At the DFT-LDA level, a neutral selenium antisite on the gallium site in hexagonal indium gallium selenide (InGaSe<sub>2</sub>) (P-6m2, #187) (calculated in a cell of 32 atoms) shows a net spin magnetic moment per cell of 1 μB and a maximum atom-resolved spin moment of 0.416 μB.
According to DFT-LDA, a substitutional tantalum impurity at the titanium site in trigonal titanium tin sulfide (TiSn<sub>2</sub>S<sub>6</sub>) (P-3m1, #164) (1 out of 4) (remark: doubtful) has a net spin magnetic moment per cell of 0.324 μB and a maximum atom-resolved spin moment of 0.059 μB.
At the DFT-LDA level, a substitutional mercury impurity at the aluminum site in rhombohedral lanthanum yttrium aluminum oxide (LaYAl<sub>2</sub>O<sub>6</sub>) (R32, #155) (1 out of 8) shows a net spin magnetic moment per cell of 1 μB and a maximum atom-resolved spin moment of 0.163 μB.
At the HSE level, the neutral scandium vacancy (site 2 of 3) in monoclinic scandium aluminum nitride (Sc<sub>5</sub>Al<sub>2</sub>N<sub>7</sub>) (C2/m, #12) (calculated in a cell of 42 atoms) (remark: doubtful) shows a net spin magnetic moment per cell of 0.500 μB and a maximum atom-resolved spin moment of 0.237 μB.
According to GGA-PBEsol, a substitutional aluminum impurity at the silicon site (site 1 of 2) in monoclinic Ge<sub>3</sub>Si<sub>3</sub>N<sub>8</sub> (C2, #5) (1 out of 6) has a net spin magnetic moment per cell of 1 μB and a maximum atom-resolved spin moment of 0.116 μB.
At the PBE+U level, a substitutional manganese impurity at the lithium site in α-LiSiNO (1 out of 8) shows a net spin magnetic moment per cell of 4 μB and a maximum atom-resolved spin moment of 4.032 μB.
According to PBE+D3, a substitutional magnesium impurity at the aluminum site in orthorhombic gallium aluminum nitride (GaAlN<sub>2</sub>) (Pmc2<sub>1</sub>, #26) (1 out of 8) (remark: doubtful: the moment doesn't fit the electron count, so bands are partly filled on this k-mesh) has a net spin magnetic moment per cell of 0.595 μB and a maximum atom-resolved spin moment of 0.063 μB.
At the GGA-PBE level, the neutral phosphorus vacancy in hexagonal calcium gallium phosphide (CaGa<sub>2</sub>P<sub>2</sub>) (P6<sub>3</sub>/mmc, #194) (calculated in a cell of 30 atoms) (remark: doubtful: the moment doesn't fit the electron count, so bands are partly filled on this k-mesh) shows a net spin magnetic moment per cell of 0.623 μB and a maximum atom-resolved spin moment of 0.048 μB.
According to mBJ, F substituting for O in nitratine (NaNO3) (R-3c) (16.7% F) has a net spin magnetic moment per cell of 1 μB and a maximum atom-resolved spin moment of 0.394 μB.
At the GGA-PBEsol level, a substitutional niobium impurity at the titanium site (site 2 of 2) in monoclinic hafnium zirconium titanium oxide (HfZrTi<sub>2</sub>O<sub>8</sub>) (Pm, #6) (1 out of 4) (remark: doubtful) shows a net spin magnetic moment per cell of 0.185 μB and a maximum atom-resolved spin moment of 0.047 μB.
According to DFT-LDA, a substitutional iron impurity at the manganese site in tetragonal manganese thiochromite (I4<sub>1</sub>/amd, #141) (1 out of 4) (remark: doubtful: the moment doesn't fit the electron count, so bands are partly filled on this k-mesh) has a net spin magnetic moment per cell of 31.28 μB and a maximum atom-resolved spin moment of 3.542 μB.
At the GGA-PBEsol level, Cd substituting for Al in YGaAl2N4 (P-42m) (1 in 8) (remark: doubtful) shows a net spin magnetic moment per cell of 0.448 μB and a maximum atom-resolved spin moment of 0.039 μB.
At the DFT-LDA level, a substitutional bismuth impurity at the molybdenum site (site 3 of 4) in trigonal Mo<sub>4</sub>S<sub>5</sub>SeTe<sub>2</sub> (P3m1, #156) (25% Bi doping) (remark: doubtful) shows a net spin magnetic moment per cell of 0.136 μB and a maximum atom-resolved spin moment of 0.037 μB.
At the r2SCAN+D3(BJ)-ATM level, a substitutional antimony impurity at the platinum site in tetragonal dipotassium tetrachloroplatinate (P4/mmm, #123) (1 out of 4) shows a net spin magnetic moment per cell of 1 μB and a maximum atom-resolved spin moment of 0.285 μB.
According to PBE0, a substitutional arsenic impurity at the tellurium site (site 2 of 3) in trigonal WMoSeTe<sub>3</sub> (P3m1, #156) (1 out of 12) (remark: doubtful) has a net spin magnetic moment per cell of 0.500 μB and a maximum atom-resolved spin moment of 0.094 μB.
At the WC level, a substitutional iron impurity at the chromium site in tetragonal lithium chromium fluoride (Li<sub>2</sub>CrF<sub>6</sub>) (P4<sub>2</sub>/mnm, #136) (1 out of 4) shows a net spin magnetic moment per cell of 10 μB and a maximum atom-resolved spin moment of 3.533 μB.
At the GGA-PBEsol level, a substitutional ruthenium impurity at the iron site in rhombohedral bismuth iron aluminum oxide (Bi<sub>2</sub>FeAlO<sub>6</sub>) (R3, #146) (1 out of 4) (remark: not the ground state) shows a net spin magnetic moment per cell of 16 μB and a maximum atom-resolved spin moment of 3.894 μB.
According to GGA-PBEsol, the neutral arsenic vacancy in cubic In<sub>4</sub>AsP<sub>3</sub> (P-43m, #215) (calculated in a cell of 32 atoms) (remark: doubtful) has a net spin magnetic moment per cell of 0.329 μB and a maximum atom-resolved spin moment of 0.020 μB.
According to GGA-PBEsol, the neutral gallium vacancy in trigonal aluminum copper gallium oxide (AlCu<sub>2</sub>GaO<sub>4</sub>) (P-3m1, #164) (calculated in a cell of 32 atoms) has a net spin magnetic moment per cell of 3 μB and a maximum atom-resolved spin moment of 0.232 μB.
At the PW91 level, a neutral O interstitial in NiO (R-3m) (28-atom cell) shows a net spin magnetic moment per cell of 0.000 μB and a maximum atom-resolved spin moment of 1.314 μB.
According to PBE+D3, a substitutional nitrogen impurity at the oxygen site (4-fold site) in orthorhombic SnSiO<sub>4</sub> (Cmmm, #65) (12.5% N-doped, +3% (010) epitaxial strain ({110} in tetragonal indexing)) has a net spin magnetic moment per cell of 1 μB and a maximum atom-resolved spin moment of 0.652 μB.
At the LAK level, a neutral Se vacancy in Mn2SSe (R-3m) (28-atom cell) shows a net spin magnetic moment per cell of 0.007 μB and a maximum atom-resolved spin moment of 4.279 μB.
At the optB86b-vdW level, the neutral antimony self-interstitial in triclinic MnSb<sub>2</sub>Se<sub>4</sub> (P-1, #2) (calculated in a cell of 28 atoms) (remark: not the ground state) shows a net spin magnetic moment per cell of 18.99 μB and a maximum atom-resolved spin moment of 4.166 μB.
According to r2SCAN+rVV10, the neutral magnesium vacancy in rock-salt magnesium monoxide (calculated in a cell of 32 atoms) has a net spin magnetic moment per cell of 2 μB and a maximum atom-resolved spin moment of 0.180 μB.